PET-MAD-S 1.6+D3(BJ) (machine-learned potential) gives Zn2SeTe in P-4m2, tetragonal (remark: without LO-TO splitting) a maximum zone-center phonon frequency (no LO-TO splitting) of 202 cm^-1.
DFT (PBEsol) gives Nb4CP3 in Pmmm, orthorhombic a formation energy from the elements of -0.60 eV/atom.